Computed values

We ran HSE on Pt on Si's site with added H near the interface of SiO2 on Si0.75Ge0.25(001) strained to Si (3.4 Å into the Si0.75Ge0.25 from interface 1) (remark: one site in one model; this method missed its lab check) and found that its Fermi-contact term A_iso for Pt-195, atom of highest spin density, q = -2 is -187.8 MHz.